hybrid DFT (HSE06) predicts that Si_P× in Ca₂Cu₄PSi₃ (space group #99) (cell size N_atoms = 40) has a density of states within about 0.4 eV of the Fermi level of 0.215 states/eV per atom. hybrid DFT (HSE06) predicts that Zn_Sn× in CuPtSn₂Zn₃ (space group #194) (cell size N_atoms = 42) has a density of states within about 0.4 eV of the Fermi level of 0.215 states/eV per atom. BEEF-vdW predicts that Nb_Co in Co₃V (space group #221) (Nb doping level: 16.7%) has a density of states within about 0.4 eV of the Fermi level of 1.112 states/eV per atom. HSEsol gives Cu_Ir in A15 IrMo₃ (substituted fraction x = 1/8) a density of states within about 0.4 eV of the Fermi level of 0.784 states/eV per atom. DFT (LDA) gives AsB₃In₃P₅ (space group #156) a density of states within about 0.4 eV of the Fermi level of 0.136 states/eV per atom. HSE06+D3(BJ) predicts that Pt₃S₅Se₅Ti₂ (space group #156) (remark: doubtful: the average over energy may be far from the value at the Fermi level itself, and can even change the other way) has a density of states within about 0.4 eV of the Fermi level of 0.137 states/eV per atom. SG4 gives Hf substituting for Y in YRh2PtB (space group P2/m) (1 in 6) a density of states within about 0.4 eV of the Fermi level of 0.332 states/eV per atom. hybrid DFT (HSE06) gives Sn_Ga in TlSe-type In₀.₅Ga₀.₅Se (space group #140) (substituted fraction x = 1/8) a density of states within about 0.4 eV of the Fermi level of 0.051 states/eV per atom. DFT-PBEsol gives Va_Zr× (8-fold site) in Fe₂RuZr₃ (space group #123) (cell size N_atoms = 24) (remark: doubtful: the average over energy may be far from the value at the Fermi level itself, and can even change the other way) a density of states within about 0.4 eV of the Fermi level of 0.784 states/eV per atom. r2SCAN+SOC gives In_Ca× in CaIn₅Pd (space group #123) (cell size N_atoms = 28) a density of states within about 0.4 eV of the Fermi level of 0.368 states/eV per atom. DFT (r2SCAN) predicts that Sc substituting for Hf (14-fold site) in Hf2NiCu3Al2 (space group P3m1) (1 in 8) has a density of states within about 0.4 eV of the Fermi level of 0.411 states/eV per atom. r2SCAN+rVV10 gives Zr4RuRh3 (space group Amm2) a density of states within about 0.4 eV of the Fermi level of 0.440 states/eV per atom.